compound, symmetry, method, energy of formation [eV per atom]
tetragonal F5Sb, "I4/m, #87", r2SCAN+rVV10, -2.4
monoclinic F4MgSr, "P21, #4", r²SCAN, -4.0
triclinic C18H30N12NiO8S6, "P-1, #2", r2SCAN+rVV10, -0.3
rhombohedral FeO3Pb, "R-3, #148", r2SCAN+U, -1.3
orthorhombic Mg5Si2Sr, "Immm, #71", r²SCAN, -0.2
PrPd2Al, Pnma, r²SCAN, -0.9
triclinic Cs2Np3O14Se2, "P-1, #2", r²SCAN, -2.4
orthorhombic Mo4TaTi, "Cmmm, #65", r²SCAN, -0.2
tetragonal Lu2Ni3P4, "P-4m2, #115", r²SCAN, -1.1
Fe3Te3O9(TeO3), P21/c, r2SCAN+U, -1.3
cubic AlB14Ni20, "Fm-3m, #225", r²SCAN, -0.3
triclinic C10H26IKN2O6, "P-1, #2", r2SCAN+rVV10, -0.5
monoclinic CuGe2Nd2O8, "Cm, #8", r2SCAN+U, -2.6
cubic AuGaZr6, "Pm-3, #200", r²SCAN, -0.4
cubic CaCuPtY, "F-43m, #216", r²SCAN, -0.6
tetragonal BMnY, "P4/nmm, #129", r2SCAN+rVV10, -0.3
rhombohedral AuBi6Pd, "R-3, #148", r2SCAN+rVV10, 0.0
monoclinic Co3Rh2Se8, "C2/m, #12", r²SCAN, -0.4
triclinic C25H32N2O7, "P1, #1", r2SCAN+rVV10, -0.2
rhombohedral Cu2RhY4Zn, "R-3m, #166", r²SCAN, -0.4
triclinic Ca4Mn3O12Sb, "P-1, #2", r2SCAN+U, -2.5
cubic LaPd7, "Fm-3m, #225", r²SCAN, -0.4
monoclinic NaS8V5, "Cm, #8", r²SCAN, -1.3
monoclinic AlBi2GaO6, "P21/c, #14", r²SCAN, -1.9